Calculated properties

formula; case; method; remark; lower limit of log10 of the uptake rate on oxidised TiN over that on SiO2 at 150 °C; lower limit of log10 of the uptake rate on oxidised TiN over that on SiO2 at 250 °C; lower limit of log10 of the uptake rate on oxidised TiN over that on SiO2 at 350 °C; upper estimate of the log10 relative uptake rate, surface-oxidized TiN versus SiO2, at 150 °C; upper estimate of the log10 relative uptake rate, surface-oxidized TiN versus SiO2, at 250 °C; upper estimate of the log10 relative uptake rate, surface-oxidized TiN versus SiO2, at 350 °C
TiN(111) with a full O layer on the sites of the next N layer and one third of the O terminated by H, versus amorphous SiO2 (4.1 OH/nm²); initial uptake of tricarbonyl(1,3-cyclohexadiene)ruthenium with no inhibitor, precursor supplied at 10 Pa; transition-state theory on r2SCAN+rVV10 (no better than guessing on published processes); "this method missed its lab check on sticking probabilities; first steps on ideal surfaces, not a film's selectivity; one patch of a glass that a learned potential made; the limits are for a further step that takes 1 s or no time; the slab has a lower form; this approach missed its lab check on selectivity; uptake on SiO2 may be too low"; -9.9; -7.6; -6.0; -2.1; 1.1; 1.0